Computed values

r²SCAN gives O substituting for N (next to 1 Zr) in Ba2ZrTiN4 (P4mm) (1 in 16) (remark: doubtful) a total magnetic moment per cell of 0.458 μ_B and a maximum atom-resolved spin moment of 0.072 μ_B.

HSE06 gives the point defect Ga_Al⁰ (site 2 of 5) in monoclinic Al₅As₃GaSb₃ (Cm, No. 8) (periodic cell with 24 atoms) a calculated largest eigenvalue gap in the neighborhood of the Fermi level of 1.253 eV and a calculated E_gap (HOMO-LUMO) of 1.253 eV.

HSEsol gives the (10-10) surface of Sc4Ru3Ga (R-3m) (6.5 Å film) a N(E) within ~0.2 eV of E_F of 0.460 states/eV per atom.

SevenNet-0 (machine-learned potential) predicts that orthorhombic Cd₂Mn₃Sc₂Zn₂ (Fmm2, No. 42) has an atomic volume of 16 Å^3/atom.

SevenNet-l3i5 (machine-learned potential) gives orthorhombic LaRhSn₂ (Cmcm, No. 63) an atomic volume of 25 Å^3/atom.

PBEsol gives the point defect Bi_Zn (site 3 of 7) in triclinic MgS₇TeZn₇ (P1, No. 1) (1 out of 14) a substitutional energy of 2.8 eV.

r2SCAN+rVV10 gives the (11-20) surface of δ-Al3Ni2 (P-3m1) (6.0 Å film) a γ_surf of 2.1 J/m².

N12-SX predicts that a thin (101̄1)-oriented layer of TaTi₂ (~9 Å thick, outermost Ti replaced by Sc) has a work function of 3.6 eV.

PBEsol gives Al substituting for Pd in PdIn (Pm-3m) (1 in 16) (remark: doubtful) a substitutional energy of 1.8 eV.

r²SCAN gives a neutral C interstitial in AgSn2 (I4/mmm) (27-atom cell) a largest host-atom relaxation distance of 0.283 Å.

HSE06 gives the point defect v_Hf⁰ in tetragonal Al₅CoHf (P4/mmm, No. 123) (periodic cell with 28 atoms) a N(E) within ~0.4 eV of E_F of 0.256 states/eV per atom.

HSE06 gives the (11-20) surface of Zr2Pd3NiAl2 (P3m1) (4.2 Å film) (remark: doubtful: it includes the strain energy of another functional's geometry) a γ_surf of 1.8 J/m².